Calculated properties

MoFe₄Rh (F4̄3m) | r²SCAN (remark: doubtful) | volume per atom: 12.6 Å3/atom
SrPtIn(0 0 1) surface (P2₁3), 10.5 Å thick film | LDA | workfunction: 3.84 eV
Mn₂FeGaC (P4/mmm) | r²SCAN | density of electronic states g(E) within roughly 0.4 eV on either side of the Fermi level: 0.451 states/eV per atom | spin polarization P close to the Fermi level: -27.34 % | highest spin moment of any atom: 3.135 μ_B
AgTeF6 (Fm-3m) | HSE06 (remark: doubtful: it includes the strain energy of another functional's geometry) | ΔHf: -1.76 eV per atom
Ag2CdSnSe4 (Pm), Zn substituting for Cd, 1 in 4 | LDA (remark: doubtful: it includes the strain energy of another functional's geometry) | substitution energy: -0.41 eV
L21 TiCu₂Al, Nb_Ti center, site fraction 1/8 | N12 | substitution energy: 0.78 eV
La₂Cu₂P₃ (P1̄), C_P center (8-fold site), site fraction 1/12 | r²SCAN+SOC (remark: doubtful: it includes the strain energy of another functional's geometry) | substitution energy: 3.31 eV
Ti5Al2N3 (R-3m) | r²SCAN+rVV10 | density of electronic states g(E) within roughly 0.4 eV on either side of the Fermi level: 0.436 states/eV per atom
CaSb (P6₃/mmc) | MS-PBEl | calculated band-gap energy: 0.00 eV
NiCoAl5 (P4/mmm) | PBEsol | volume per atom: 14.1 Å3/atom
MnPd12Au3 (P4/mmm), neutral Pd vacancy (site 2 of 5), 32-atom cell | r²SCAN+rVV10 | density of electronic states g(E) within roughly 0.4 eV on either side of the Fermi level: 1.041 states/eV per atom | spin polarization P close to the Fermi level: -10.57 % | highest spin moment of any atom: 4.271 μ_B
MgCdTe2 (Cm) | PBEsol | effective mass of electrons: 0.12 m0